Simulation summary

bixbyite In2O3 [Ia-3], Be on In's site, charge +1, spin 1, on the In site with 6 O at a mean 2.19 Å, about C1 symmetry, nucleus: In with 6 O at 2.11 to 2.25 Å, 2.25 Å from the atom with the most spin
functional: HSE06
remark: a lower, rearranged state exists; the isotropic part lacks core polarization
Fermi contact hyperfine parameter a of ¹¹⁵In: -31.1 MHz
¹¹⁵In anisotropic HF coupling A_aniso (A∥ = A_iso + 2A_aniso): -1.12 MHz